BaLa2Co(11-20) surface (R3m), thickness t = 6.1 Å | HSEsol | vacuum work function: 2.28 eV
V (Im-3m), (0001) surface, 10.6 Å film | r²SCAN (remark: doubtful) | smallest interatomic separation: 2.268 Å
La5As4Bi (R-3m), (11-20) surface, 6.5 Å film | r²SCAN | nearest-neighbor distance averaged over all atoms: 3.056 Å | film thickness (nucleus to nucleus): 5.099 Å | smallest interatomic separation: 2.998 Å
Y2MnS4 (Cmc21), neutral S monovacancy (V_S) (site 3 of 4), 28 atoms/cell | r²SCAN (remark: not the ground state) | calculated largest gap near E_F: 0.530 eV | calculated energy gap between occupied and unoccupied states: 0.000 eV